DFT-r2SCAN gives TiVWGe6 (P2) (+2.4% uniaxial strain along [010]) a calculated band gap of 0.00 eV.
WC predicts that a sheet of Nb3WS4Se4 (+3% uniaxial strain in its plane, at right angles to a shortest lattice vector) has a density of states within about 0.2 eV of the Fermi level of 0.629 states/eV per atom.
DFT-PBEsol gives tetragonal Tl5GaBi6 (I4/mmm, No. 139) an energy of formation of 0.06 eV/atom.
DFT-r2SCAN predicts that orthorhombic WTiSi2 (Pmc21, No. 26) has a volume of 14.3 Å³/atom.
DFT-PBEsol gives 24R-silicon carbide (biaxially strained by +1% in the (0001) plane, cell otherwise fixed) a mean electron mass of 0.43 m_e. Experiment gives unstrained SiC (6H, P63mc) an electron mass of 0.69 m_e.
revTPSS predicts that rhombohedral Mg3Zn2S3Se2 (R3m, No. 160) (remark: doubtful: it includes the strain energy of another functional's geometry) has an energy of formation of -1.13 eV/atom.
PET-OMat-S (machine-learned potential) gives rhombohedral Fe2CoMn (R3m, No. 160) a volume of 10.4 Å³/atom.
DFT-PBE gives tetragonal LiLaBi2 (P4/nmm, No. 129) a calculated band gap of 0.00 eV.